{"formula": "MgLi2SiSe4", "sg": "I-42m", "xc": "r2SCAN-L", "atomic volume [A^3/atom]": 23.2}